Task: estimate the r2SCAN meta-GGA result for CaSnSiO$_{5}$ in C2/c.
Answer: electronic permittivity by r2SCAN 3.21

Task: estimate the r2SCAN meta-GGA result for BeAl$_{2}$O$_{4}$ in R32.
Answer: electronic permittivity by r2SCAN 2.26

Q: What does r2SCAN meta-GGA give for defect chalcopyrite ZnGa$_{2}$Se$_{4}$?
A: The electronic permittivity by r2SCAN is 6.83.

Q: What does r2SCAN meta-GGA give for LaAsTe in Pnma?
A: The electronic permittivity by r2SCAN is 16.64.

Task: estimate the r2SCAN meta-GGA result for LiSrAs in Pnma.
Answer: electronic permittivity by r2SCAN 7.63

Task: estimate the r2SCAN meta-GGA result for KAsSe$_{2}$ in C2/c.
Answer: electronic permittivity by r2SCAN 6.13

Q: What does r2SCAN meta-GGA give for PbBeF4 in I-42m?
A: The electronic permittivity by r2SCAN is 2.63.

Task: estimate the r2SCAN meta-GGA result for Ag$_{3}$AuSe$_{2}$ in Cmme.
Answer: electronic permittivity by r2SCAN 6.78

Task: estimate the r2SCAN meta-GGA result for HgIF in Pmmn.
Answer: electronic permittivity by r2SCAN 4.98

In experiments on MgSe (rock salt, Fm-3m), the electronic permittivity is 5.9.
Q: What does r2SCAN meta-GGA give for MgSe in P6$_{3}$/mmc?
A: The electronic permittivity by r2SCAN is 4.64.

Task: estimate the r2SCAN meta-GGA result for delafossite AgRhO2 in R-3m.
Answer: electronic permittivity by r2SCAN 10.29

Task: estimate the r2SCAN meta-GGA result for CdBrF in Pnma.
Answer: electronic permittivity by r2SCAN 3.37

Task: estimate the r2SCAN meta-GGA result for SbCl$_{2}$F in P$\bar{1}$.
Answer: electronic permittivity by r2SCAN 3.36

Task: estimate the r2SCAN meta-GGA result for K$_{2}$HgTiO$_{4}$ in Amm2.
Answer: electronic permittivity by r2SCAN 4.36

Task: estimate the r2SCAN meta-GGA result for Rb$_{2}$PbCr$_{2}$O$_{8}$ in R$\bar{3}$m.
Answer: electronic permittivity by r2SCAN 3.67

Q: What does r2SCAN meta-GGA give for NbSBr in R3m?
A: The electronic permittivity by r2SCAN is 11.60.